Q: What does r2SCAN+rVV10 give for a short-circuited Al(111)/wurtzite Al0.67Sc0.33N(0001)/Al(111) capacitor (8 cation planes thick, ordered alloy with zigzag chains of the rarer cation, fcc Al strained to fit the film, abrupt single-domain model, polarized from bottom to top, with one N vacancy in the layer of cation plane 5 from the bottom, one per 55 Å², neutral cell, planes counted from the interface that the polarization points away from) (remark: not checked against measurements; an electrode reconstructed)?
A: The layer-resolved defect-induced band shift vs. EF (cation layer 7) is -0.29 eV and the layer-resolved defect-induced band shift vs. EF (cation layer 8) is -0.08 eV.

Q: What does rev-vdW-DF2 give for Ta(NH3)Cp(CO)4 adsorbed on N-terminated ε-TaN(10-11)?
A: The smallest bond length between Ta of the adsorbate and N of the surface is 2.17 Å, the minimum Ta-Ta bond length between adsorbate and surface is 2.84 Å, the smallest bond length between C of the adsorbate and Ta of the surface is 2.21 Å, the smallest bond length between O of the adsorbate and Ta of the surface is 2.03 Å, the largest C-C bond length inside the adsorbate is 1.47 Å and the longest intra-adsorbate Ta-C bond length is 2.41 Å.

Task: estimate the r2SCAN+rVV10 result for the band of the Si-O stretch of OH bonded to Si (mixed with the bend of OH bonded to Si; motion of the slab's own bonds; 5 modes per cell) at the reacting site before the step Hf-O-H* + AlMe3 → Hf-O-AlMe2* + CH4 (earlier: HfCl4 binds at O-H and loses Cl as HCl, then H2O replaces the grafted group's Cl with OH, releasing HCl (three times)) on OH-terminated α-cristobalite SiO2(101) with 4.9 single Si-OH groups per nm² (1.6 nm² cell).
Answer: mean bond distance of the stretching bonds 1.622 Å, longitudinal interatomic force constant (Cartesian IFC) of the bond 27.3 eV/Å² and weight of the assigned motion in the band 61 %

Task: estimate the HSE06 result for H interstitial in the interfacial region of Al2O3 on In-terminated (001) InAs (0.1 Å into the amorphous Al2O3 from interface 2, the lower cation-terminated (001) face of InAs against Al2O3, bonded to 1 O at charge +1, bonded to 1 O at charge -1) (remark: one site in one model; the H stays a proton, with its electrons on the stack's own atoms).
Answer: net spin magnetic moment in charge state -1 0.00 μB, length of the shortest bond formed by the H atom, with O, charge state -1 0.972 Å and IAO partial charge on H (charge state -1) 0.37 e

Q: What does HISS give for the Na_Ga defect in ZB gallium arsenide (net spin 0 μB at charge 0 and 1 μB at charge -1) (remark: the spin is unsure; may be a broken-symmetry spin state)?
A: The mass-weighted displacement ΔQ between charge states 0 and -1 is 4.63 amu^½ Å and the largest atom displacement on changing charge state, 0/-1 is 0.40 Å.

Task: estimate the r²SCAN result for Nb (niobium) (Im-3m, #229) (in shear on (110) along [1-10], other stresses relaxed).
Answer: Cauchy shear stress τ under 1.4% shear deformation 0.83 GPa and Cauchy shear stress τ under 3.5% shear deformation 1.98 GPa

Task: estimate the PBEsol result for C on 1L 1T-PtSe2 (one adsorbed atom) (remark: not checked against measurements; the adatom is metastable, as it's lower once it enters or rearranges the surface).
Answer: adatom binding energy relative to the free atom (negative = bound) -4.087 eV

Q: What does rev-vdW-DF2 give for solid Ni(tmeda)(acac)2 (molecular crystal, space group Pc, 2 formula units per primitive cell) (remark: this method missed its lab check on differences between like compounds)?
A: The change in zero-point vibrational energy (ZPVE) upon sublimation is -5.7 kJ/mol.